DFT results

formula  case  functional  remark  E − E(AbA BcA) [meV per unit cell]  interlayer separation measured between the facing planes of atoms [Å]  dipole potential step (upper vacuum relative to lower vacuum) [mV]
bilayer of PtSSe (Se-Pt-S from the bottom) on H-MoTe2 in AbA AbC stacking  sites labeled bottom to top, uppercase for anions and lowercase for cations, strained to the same lattice parameter  DFT (LDA)  not checked against measurements  95.18  3.960  -749.9